Computed values

formula	symmetry	theory	result
SrIrIn3	Imma	r2SCAN	n(Ir 5d) per atom summed over filled states 8.2; occupied Ir 5d band center relative to the Fermi level -2.88 eV; n(In 5s) per atom summed over filled states 1.2; occupied In 5s band center relative to the Fermi level -5.92 eV; n(In 5p) per atom summed over filled states 2.2; occupied In 5p band center relative to the Fermi level -2.91 eV
Hf3Mn2Ga	P4/mmm, No. 123	r2SCAN	n(Ga 4p) per atom summed over filled states 2.4; occupied Ga 4p band center relative to the Fermi level -2.81 eV
HfPt2Ga2	Pmmn	r2SCAN	n(Ga 4p) per atom summed over filled states 2.2; occupied Ga 4p band center relative to the Fermi level -3.68 eV
C17H14ClN3O4	C2/c, No. 15	r2SCAN+rVV10	n(C 2p) per atom summed over filled states 2.8; centroid of the occupied C 2p PDOS (E_VBM = 0) -4.88 eV; n(H 1s) per atom summed over filled states 0.7; centroid of the occupied H 1s PDOS (E_VBM = 0) -6.00 eV; n(O 2p) per atom summed over filled states 4.7; centroid of the occupied O 2p PDOS (E_VBM = 0) -3.23 eV
Cs4Zn3F10	Cmce, No. 64	r2SCAN	n(Cs 5p) per atom summed over filled states 5.9; centroid of the occupied Cs 5p PDOS (E_VBM = 0) -5.32 eV; n(Zn 3d) per atom summed over filled states 10; centroid of the occupied Zn 3d PDOS (E_VBM = 0) -2.89 eV; n(F 2p) per atom summed over filled states 5.8; centroid of the occupied F 2p PDOS (E_VBM = 0) -1.94 eV
NaSn4(PO4)3	R3c, No. 161	r2SCAN	n(Sn 5s) per atom summed over filled states 1.6; centroid of the occupied Sn 5s PDOS (E_VBM = 0) -3.31 eV; n(Sn 5p) per atom summed over filled states 1.1; centroid of the occupied Sn 5p PDOS (E_VBM = 0) -2.95 eV; n(P 3p) per atom summed over filled states 1.0; centroid of the occupied P 3p PDOS (E_VBM = 0) -5.64 eV
ZnGeN2	P21/c	r2SCAN	n(N 2p) per atom summed over filled states 4.5; centroid of the occupied N 2p PDOS (E_VBM = 0) -3.15 eV
Y6PdZn	I4/mmm, No. 139	r2SCAN	n(Y 4d) per atom summed over filled states 2.1; occupied Y 4d band center relative to the Fermi level -1.24 eV; n(Pd 4d) per atom summed over filled states 9.3; occupied Pd 4d band center relative to the Fermi level -3.35 eV; n(Zn 3d) per atom summed over filled states 9.9; occupied Zn 3d band center relative to the Fermi level -7.31 eV
Na2PbPuCl8	P2/m, No. 10	r2SCAN+U	n(Pb 6s) per atom summed over filled states 2.0; centroid of the occupied Pb 6s PDOS (E_VBM = 0) -6.19 eV; n(Pb 6p) per atom summed over filled states 1.2; n(Pu 6d) per atom summed over filled states 2.2; n(Pu 5f) per atom summed over filled states 4.8; centroid of the occupied Pu 5f PDOS (E_VBM = 0) -2.66 eV
CsNa(NH2)2	P3221, No. 154	r2SCAN	n(Cs 5p) per atom summed over filled states 5.9; centroid of the occupied Cs 5p PDOS (E_VBM = 0) -8.38 eV; n(N 2p) per atom summed over filled states 4.5; centroid of the occupied N 2p PDOS (E_VBM = 0) -2.38 eV; n(H 1s) per atom summed over filled states 0.4; centroid of the occupied H 1s PDOS (E_VBM = 0) -5.60 eV
ThCu6	Pnma, No. 62	r2SCAN	n(Th 6d) per atom summed over filled states 3.4; occupied Th 6d band center relative to the Fermi level -2.96 eV; n(Th 5f) per atom summed over filled states 0.6; occupied Th 5f band center relative to the Fermi level -2.22 eV; n(Cu 3d) per atom summed over filled states 9.7; occupied Cu 3d band center relative to the Fermi level -3.19 eV
Cs4Bi2O5	Cm, No. 8	r2SCAN+rVV10	n(O 2p) per atom summed over filled states 5.1; centroid of the occupied O 2p PDOS (E_VBM = 0) -1.19 eV
K3YSc2Se6	C2/m	r2SCAN+rVV10	n(K 3p) per atom summed over filled states 6.0; centroid of the occupied K 3p PDOS (E_VBM = 0) -13.43 eV; n(Y 4d) per atom summed over filled states 1.8; n(Sc 3d) per atom summed over filled states 1.6; n(Se 4p) per atom summed over filled states 4.9; centroid of the occupied Se 4p PDOS (E_VBM = 0) -1.82 eV
iron(II) niobate	P21/c, No. 14	r2SCAN+U	n(Fe 3d) per atom summed over filled states 6.1; centroid of the occupied Fe 3d PDOS (E_VBM = 0) -3.55 eV; n(Nb 4d) per atom summed over filled states 2.5; centroid of the occupied Nb 4d PDOS (E_VBM = 0) -5.50 eV; n(O 2p) per atom summed over filled states 4.9; centroid of the occupied O 2p PDOS (E_VBM = 0) -4.27 eV
BaLaAlO4	P21/m, No. 11	r2SCAN	n(Al 3p) per atom summed over filled states 0.7; centroid of the occupied Al 3p PDOS (E_VBM = 0) -2.43 eV; n(O 2p) per atom summed over filled states 5.1; centroid of the occupied O 2p PDOS (E_VBM = 0) -1.46 eV
Y4AgInO	Cmcm	r2SCAN	n(In 5p) per atom summed over filled states 2.7; occupied In 5p band center relative to the Fermi level -1.52 eV; n(O 2p) per atom summed over filled states 4.9; occupied O 2p band center relative to the Fermi level -5.91 eV
Sr3Au4Si4	Immm	r2SCAN	n(Au 5d) per atom summed over filled states 9.6; occupied Au 5d band center relative to the Fermi level -5.27 eV; n(Si 3p) per atom summed over filled states 3.4; occupied Si 3p band center relative to the Fermi level -2.94 eV
Hf6Co5	Immm, No. 71	r2SCAN	n(Hf 5d) per atom summed over filled states 3.1; occupied Hf 5d band center relative to the Fermi level -2.46 eV; n(Co 3d) per atom summed over filled states 7.8; occupied Co 3d band center relative to the Fermi level -2.42 eV
Zr4IrBi2	I4/mcm, No. 140	r2SCAN	n(Bi 6p) per atom summed over filled states 3.7; occupied Bi 6p band center relative to the Fermi level -2.84 eV
BaPd2In2	I4/mmm, No. 139	r2SCAN	n(In 5p) per atom summed over filled states 2.2; occupied In 5p band center relative to the Fermi level -2.33 eV
BaSrMgAsP	Cmc21	r2SCAN+rVV10	n(P 3p) per atom summed over filled states 5.0; centroid of the occupied P 3p PDOS (E_VBM = 0) -1.28 eV
BaPd2Sb2	I4/mmm	r2SCAN+rVV10	n(Sb 5p) per atom summed over filled states 3.7; occupied Sb 5p band center relative to the Fermi level -3.24 eV
Ca2Pb3SnTe6	C2/m, No. 12	r2SCAN+rVV10	n(Pb 6s) per atom summed over filled states 2.0; centroid of the occupied Pb 6s PDOS (E_VBM = 0) -7.79 eV; n(Pb 6p) per atom summed over filled states 1.8; n(Sn 5s) per atom summed over filled states 1.9; centroid of the occupied Sn 5s PDOS (E_VBM = 0) -5.97 eV; n(Sn 5p) per atom summed over filled states 1.9
Y2Pd3Ge2	C2/m	r2SCAN	n(Y 4d) per atom summed over filled states 2.0; occupied Y 4d band center relative to the Fermi level -2.39 eV; n(Pd 4d) per atom summed over filled states 9.3; occupied Pd 4d band center relative to the Fermi level -3.32 eV; n(Ge 4s) per atom summed over filled states 1.4; occupied Ge 4s band center relative to the Fermi level -9.00 eV